DFT results

CaMnAs [P4/nmm] (at 4.5 GPa) was studied in BLYP, where its average volume per atom equals 18.8 Å3/atom. orthorhombic TiBi2 [Pnma, orthorhombic] (using the HfBi2 cell parameters) was studied in r2SCAN, where its computed band gap equals 0.00 eV. Within PET-OMat-S (machine-learned potential), CsCd4Bi3 [P4/mmm] is found to have a Hill shear modulus of 2.46 GPa, a VRH-averaged elastic modulus E of 7.03 GPa, a c11 of 22.91 GPa, a c12 of 15.93 GPa, a c13 of 14.01 GPa and a c33 of 19.59 GPa. Within LDA, triclinic C18H10Cl2O2Te2 [P-1, triclinic] (remark: doubtful: it includes the strain energy of another functional's geometry) is found to have a formation energy per atom of -0.07 eV per atom. cubic Sr2ScAuS6 [Fm-3m, cubic] was studied in LDA (remark: doubtful: it includes the strain energy of another functional's geometry), where its formation energy per atom equals -1.11 eV per atom. Li2C2N2TeSe [P3m1] was studied in MACE-MPA-0 (machine-learned potential) (remark: without LO-TO splitting), where its highest phonon wavenumber at q = 0 (without LO–TO splitting) equals 2174 cm-1. Within BEEF-vdW, orthorhombic Sc4SiPS2 [Fmmm, orthorhombic] (remark: doubtful: it includes the strain energy of another functional's geometry) is found to have a ΔE relative to the I-4m2 configuration of 12.42 meV per atom. triclinic Ba4SnGe3O12 [P1, triclinic] (+1% isotropic strain within the (001) plane) was studied in r2SCAN, where its computed direct band gap equals 3.562 eV. cubic Sc2Ru6C [Fm-3m, cubic] was studied in PET-MAD-S 1.6 (machine-learned potential), where its c11 equals 153.6 GPa, its c12 equals 236.7 GPa and its c44 equals 82.30 GPa. Sn3S5Te [P31m] was studied in vdW-DF-cx, where its computed direct band gap equals 0.992 eV. tetragonal Mn2AgAl3 [P4/mmm, tetragonal] (uniaxially strained by -1.5% along [001]) was studied in r2SCAN, where its N(E) within ~0.2 eV of E_F equals 0.351 states/eV per atom, its spin polarisation in the vicinity of the Fermi level equals -8.47 % and its largest on-site spin moment equals 3.063 Bohr magnetons. CsRbLa2O4 [P-6m2] was studied in MACE-MPA-0 (machine-learned potential), where its Hill shear modulus equals 30.43 GPa, its VRH-averaged elastic modulus E equals 78.45 GPa, its c11 equals 143.0 GPa, its c12 equals 52.43 GPa, its c13 equals 24.24 GPa and its c33 equals 92.32 GPa.